Calculated properties

## clean InP(111)A-2×2, neutral Ga atom on In's site, 1.80 nm² cell
r²SCAN+rVV10 results
remark: this method missed its lab check
surface segregation energy from the fifth atomic layer (negative if favorable): 0.05 eV
energy change on moving the solute from the fifth to the third atomic layer (negative if favourable): -0.03 eV

## gas-phase conversion of Ga(CH3)I2 to GaI3 via protonolysis by HI with release of CH4
PBE0-D3(BJ)//ωB97X-D3(BJ) results
enthalpy change from reactants to products at 298 K: -123.4 kJ/mol

## low-cristobalite SiO2(101) carrying 4.9 single (Q³) SiOH groups per 100 Å², reaction Ga-O-H* + SiH(NMe2)3 → Ga-O-SiH(NMe2)2* + HNMe2 (next cycle's ligand exchange; following O-H* + GaMe3 → O-GaMe2* + CH4 and then O-GaMe2* + H2O → O-GaMe(OH)* + CH4 and then O-GaMe(OH)* + H2O → O-Ga(OH)2* + CH4; the grafted Ga is bonded to one O and one OH of the surface), cell area 1.63 nm²
HSE06-D3(BJ)//r²SCAN+rVV10 results
remark: not checked against measurements; the starting surface has a lower form
energy of reaction ΔEr (reactants and products both separated): -1.28 eV
reaction energy ΔE at the best site sampled, with reactants and products at infinite separation: -1.34 eV

## V_O–H complex near the Al2O3/GaN(0001) interface, GaN(0001)/a-Al2O3, Ga face, interface 1, distance 4.8 Å into a-Al2O3
HISS results
remark: one site in one model; includes a wider rearrangement of the stack; the same calculation in HSE06 missed its lab check
Fermi level position above the GaN VBM where the stable charge state changes between +1 and -1: 3.91 eV

## interstitial H near the interface of amorphous Al2O3 on ZnO(11-20), site in a-Al2O3 at 2.7 Å from interface no. 1, bound to 1 O in the +1 state and to 2 Al in the -1 state
TASK results
remark: one site in one model; not converged with the cell's size; the same calculation in HSE06 missed its lab check
U_eff = E(q+1) + E(q−1) − 2E(q) at q = 0: -5.03 eV

## amorphous Ga-Zn-O with Ga:Zn = 1:2, O atom (bonded to 4 Zn; 3.20 Å from the defect) at interstitial H (charge -1; as H on metal; nearest metals Zn at 1.6 Å, Zn at 1.7 Å, Ga at 2.7 Å, Zn at 3.0 Å and Ga at 3.5 Å)
LAK on r²SCAN geometries results
remark: such values missed their lab check; a learned potential made the glass; usually not the lowest form at this charge; includes a lasting rearrangement of the glass
¹⁷O quadrupolar coupling constant C_Q: -1.14 MHz

## NaCl-type GaN with 16.7% Be and 16.7% Ti substitution on the cation sublattice, relaxed lattice parameters and positions (zero stress), one Ga32Be8Ti8N48 SQS, no configurational averaging
r²SCAN+rVV10 results
N effective coordination number: 4.6
mean bond length of nitrogen atoms: 2.003 Å

## As substituting for In near the interface of HfO2 with In-terminated InAs(001), in the InAs slab, 0.9 Å away from its lower cation-terminated (001) boundary with HfO2 (interface no. 2), bonded neighbours 2 As and 2 O
HISS results
remark: one site in one model; the same calculation in HSE06 missed its lab check
U_eff = E(q+1) + E(q−1) − 2E(q) at q = +1: -0.20 eV

## amorphous Ga-Zn-O with Ga:Zn = 1:5, O atom (neighbours Zn at 1.94 Å (which has 4 O), Zn at 1.97 Å (4 O), Zn at 1.98 Å (4 O), Zn at 2.05 Å (3 O); 2.85 Å from the defect) at an O vacancy (charge 0; the missing O was bonded to 4 Zn; nearest metals Zn at 1.3 Å, Zn at 1.7 Å, Zn at 1.8 Å, Zn at 2.9 Å and Zn at 3.5 Å)
LAK on r²SCAN geometries results
remark: such values missed their lab check; a learned potential made the glass
¹⁷O quadrupolar coupling constant C_Q: 1.99 MHz
quadrupolar asymmetry: 0.46

## fluorinated monoclinic HfO2(001) with 7.6 × 10¹⁴ bridging F atoms/cm², C atom (bonded to H, O and 2 C) of intact adsorbed iPrOH, adsorbate coverage of 0.95 per nm²
r²SCAN on r²SCAN+rVV10 geometries results
remark: one of several forms of this termination; the surface is metastable, as it has a lower form
Bader charge on C in the ground state: 0.43 e
C Bader charge (core-hole state, incl. hole charge): -0.61 e
ΔN_Bader of the adsorbate (core-hole state minus ground state, overestimates charge transfer): 0.11

## HfZrO4 (Pc), Rh on Hf's site, net spin 0 μB at charge -1 and 1 μB at charge -2
DD-r²SCAN results
mass-weighted structural difference ΔQ = (Σ mi ΔR_i²)^½ between charge states -1 and -2: 3.01 amu^½ Å
maximum atomic displacement between charge states -1 and -2: 0.36 Å

## SiH2Cl–H bond-breaking step SiH3Cl* → SiH2Cl* + H* on Si-terminated Mo3Si(110) with 3.7 PF3 nm⁻² preadsorbed, supercell area of 1.35 nm²
rev-vdW-DF2 results
remark: not checked against measurements; the layer rearranges into a higher form than its reference, and a lower one may exist
reaction energy E_rxn, non-interacting separate adsorbates: -0.11 eV

## diamond cubic Si (Fd-3m), B on Si's site next to Te on Si's site, net spin 0 μB at charge +1 and 1 μB at charge 0
r2SCAN results
remark: depends on the cell's size; such barriers missed their lab check, and real ones can be far lower
classical activation energy for electron capture at charge +1, from the CC diagram: 0.08 eV
Eb (Marcus), electron capture, q = +1: 0.05 eV

## gas-phase abstraction step [Ru(cymene)(chd)] + CH3 → [Ru(cyclo[C(CH(CH2)(CH3))CHCHC(CH3)CHCH])(chd)] + CH4, chd: 1,3-cyclohexadiene, cymene: p-cymene
ωB97X-D3(BJ) results
entropy of reaction at 298 K and 1 bar: 0.2 J/(mol K)
ΔZPE of reaction: 0.2 kJ/mol

## amorphous InGaZnO_x (In/Ga/Zn molar ratio 1/4/1), Ga atom (bonded to 5 O; to 6 O without the defect; 2.41 Å from the defect) at an O vacancy holding one H (charge -1; as H on metal; the missing O was bonded to 3 Ga; nearest metals Ga at 1.5 Å, Ga at 2.1 Å, Ga at 2.4 Å, Ga at 3.7 Å and Ga at 3.8 Å)
LAK on r²SCAN geometries results
remark: such values missed their lab check; a learned potential made the glass; metals trap two of the electrons, and in HSE06 such forms are almost never as stable as charge +1
C_Q(⁷¹Ga): 17.7 MHz

## amorphous InGaZnO_x (In/Ga/Zn molar ratio 2/1/3), O atom (neighbours Ga at 1.84 Å (which has 4 O), In at 2.13 Å (5 O), In at 2.15 Å (5 O); 2.36 Å from the defect) at an O vacancy (charge 0; the missing O was bonded to 1 In, 1 Ga and 2 Zn; nearest metals Zn at 1.6 Å, Zn at 1.6 Å, In at 2.0 Å, Ga at 2.3 Å and Zn at 3.3 Å)
r²SCAN ΔSCF results
remark: not checked against measurements; a learned potential made the glass
O 1s core-level binding energy shift relative to the O average in the defect-free film: 0.17 eV

## the aqueous cleavage of the Si-H bond of Si(GeH3)3-H (a cluster model of SiGe) by NH2O⁻, 3 further explicit waters, etchant at 1 mol/L, associative path
ωB97M-V/SMD//B3LYP-D4 results
remark: this method missed its lab check
Gibbs free energy barrier at 25 °C (largest rise from the reactants or any preceding minimum): 75.8 kJ/mol
log10 of the pseudo-first-order Eyring rate constant per bond in s⁻¹ at 25 °C and 1 mol/L etchant: -0.5
log k2 (Eyring, per bond, k2 in M⁻¹ s⁻¹, 25 °C, infinite dilution): -0.5

## extra O atom at an interstitial site near the amorphous HfO2/amorphous Al2O3 interface, 0.9 Å into the amorphous HfO2 from interface 1, bonded to 1 Hf + 1 O at charge +2, bonded to 2 Al + 1 Hf at charge -2
HISS results
remark: one site in one model; includes a wider rearrangement of the stack; not converged with the cell's size; the same calculation in HSE06 missed its lab check
+2/+1 trap level above the valence band edge of amorphous HfO2: 1.44 eV
+1/0 trap level above the valence band edge of amorphous HfO2: 2.17 eV

## amorphous InGaZnO_x (In/Ga/Zn molar ratio 2/2/1), O atom (of a hydroxyl; neighbours Ga at 1.86 Å (which has 4 O), In at 2.09 Å (6 O); H at 1.034 Å; 1.03 Å from the defect) at interstitial H (charge +1; as a hydroxyl; nearest metals Ga at 2.5 Å, Ga at 2.5 Å, In at 2.6 Å, Ga at 2.7 Å and In at 3.1 Å)
r²SCAN with a full core hole results
remark: such values missed their lab check; a learned potential made the glass
shift in the O K-edge absorption threshold with respect to the same atom without the defect: 1.51 eV
shift in the center of gravity of the O K-edge absorption relative to the same atom without the defect: 1.12 eV

## Pd(111) with 1.0 F per nm² on its terrace, etch step *PdF + *F → PdF2(g) (the Pd is an adatom, and takes F from the terrace), 1.05 nm² cell
rev-vdW-DF2//r²SCAN+rVV10 results
remark: not checked against measurements; its electronic state is in doubt
energy change of the surface reaction up to the adsorbed products, without desorption: -0.79 eV

## bixbyite In2O3 (Ia-3), N on O's site next to a vacancy of In, charge 0, spin 1, on the In site with 6 O at a mean 2.19 Å, about C1 symmetry, nucleus: In with 5 O at 2.12 to 2.16 Å, 3.42 Å from the atom with the most spin
PBEsol on HSE06 geometries results
¹¹⁵In nuclear quadrupole coupling constant: 238 MHz
integrated spin magnetization in the atom's Voronoi volume: 0.014 electrons

## aqueous reaction S(O)2(OH)(OOH) + H16OSi10 (SMILES O[SiH]1[SiH]2[SiH2][SiH]3[SiH2][SiH]([SiH2]2)[SiH2][SiH]1[SiH2]3) → H2SO4 + H16O2Si10 (SMILES O[SiH]1O[SiH]2[SiH2][SiH]3[SiH2][SiH]([SiH2]2)[SiH2][SiH]1[SiH2]3), undissociated species, c = 1 mol/L, pure H2O as implicit solvent only
ωB97M-V/SMD//B3LYP-D4 results
remark: checked against only a few measurements
ΔrG(25 °C): -521.5 kJ/mol
electronic energy of reaction: -527.3 kJ/mol

## ZrSi2 (zirconium disilicide) (Cmcm), P_i, lowest-energy site, P referenced to gas-phase P2
RPBE on rescaled r²SCAN geometries results
remark: not checked against measurements
solution energy without ZPE correction: 2.23 eV
solution energy with zero-point vibrational energy (ZPVE) evaluated at the r2SCAN level: 2.26 eV

## amorphous InGaZnO_x (In/Ga/Zn molar ratio 1/1/4), O atom (of a hydroxyl; neighbours Zn at 2.05 Å (which has 4 O), Zn at 2.08 Å (4 O), In at 2.48 Å (5 O); H at 0.968 Å; 0.97 Å from the defect) at an O vacancy holding two H (charge +2; as one H on metal and a hydroxyl; the missing O was bonded to 1 In, 1 Ga and 2 Zn; nearest metals Ga at 1.9 Å, Zn at 2.0 Å, In at 2.6 Å, Ga at 3.3 Å and Zn at 3.5 Å)
r2SCAN results
remark: such values missed their lab check; a learned potential made the glass; the structure isn't a minimum in HSE06
¹⁷O quadrupolar coupling constant C_Q: -6.56 MHz
quadrupolar asymmetry: 0.64

## hexagonal germanium dioxide, Y_Ge-Y_Ge pair, charge -1, spin 1/2, about C1 symmetry, nucleus: Y with 6 O at 2.10 to 2.91 Å, part of the defect, 6.58 Å from the atom with the most spin
HSE06 results
remark: this charge is never the stable one; the isotropic part lacks core polarization
smallest-magnitude principal component of A(⁸⁹Y): 0.01 MHz
⁸⁹Y principal hyperfine coupling constant (intermediate in magnitude): 0.03 MHz
largest-magnitude principal value of the ⁸⁹Y hyperfine tensor: 0.05 MHz

## wurtzite-type Al0.75Sc0.25N with zinc substituted on 8.33% and hafnium on 8.33% of the cation sites, zero external stress, single Al28Sc12Hf4Zn4N48 SQS cell, concerted ferroelectric switching via layered hexagonal geometry
r2SCAN results
remark: the same calculation in r2SCAN+rVV10 missed its lab check; real films switch at far lower fields
intrinsic coercive field for forward switching, from the steepest slope of the energy path: 12.7 MV/cm
backward-switching intrinsic Ec, from the steepest gradient of the energy–polarization path: 12.0 MV/cm

## HBr adsorbate on a clean InAs(110) substrate, adsorbed as the whole molecule, 0.64 per square nanometre
ωB97M-V//r²SCAN+rVV10 results
remark: the same calculation in r2SCAN+rVV10 missed its lab check; at best metastable, as a reacted form is lower in r2SCAN+rVV10
adsorption energy, defined as E(adsorbate/surface) − E(surface) − E(free adsorbate): -0.41 eV

## the reaction CoH(PF3)4* → CoH(PF3)3* + PF3* on Co/Si-terminated CoSi(100) precovered with 2.6 PF3 per nm², 1.56 nm² cell
optB88-vdW//rev-vdW-DF2 results
remark: the same calculation in rev-vdW-DF2 missed its lab check on clean surfaces' barriers; an earlier saddle may be higher; the clean surface's value is doubtful
ΔETS relative to the clean surface (gas-phase reference for both): -0.60 eV

## hexagonal La2O3 with a bare (0001) surface, surface O atom (bonded to 3 La, and to Si of the adsorbate; 0.5 Å above the adsorbate-free surface's top heavy atom) beside reacted SiH2Cl2 (split into ClH2Si (on La and O) and Cl (on La)), adsorbate coverage of 0.83 per nm²
PBEsol ΔSCF on r²SCAN+rVV10 geometries results
remark: its lab check passed, but had no case like this; the substrate's O line converged slowly; other products may be lower; a little less sure, as it converged slowly
XPS chemical shift of O 1s from the substrate component: 2.15 eV

## rhombohedral molybdenum disulfide, Gd_Mo
HSE06 results
remark: a charge may not be stable; not checked against measurements
lowest thermodynamically stable charge state: -3 e

## SrF2 surface with (111) orientation, reaction Sr(OCH3)2* → Sr vacancy + Sr(OCH3)2(g) at a top Sr atom (originally bonded to 7 F), 1.29 nm² supercell
HSE06-D3(BJ)//r²SCAN+rVV10 results
remark: not checked against measurements
desorption energy of the etching product: 6.42 eV

## NiCp(NO) adsorbed on Ni-terminated δ-Ni2Si(100) (axes b < a < c) precovered with 3.8 Cl per nm², 1.05 nm² cell
RPBE//rev-vdW-DF2 results
remark: the same calculation in rev-vdW-DF2 missed its lab check on clean surfaces; the layer rearranges into a higher form than its reference, and a lower one may exist; an adsorbate's ring lies on the surface, and has nearly left its metal
energy of adsorption (negative = exothermic): -0.49 eV
change in adsorption energy relative to the clean surface (positive = weaker binding): 0.85 eV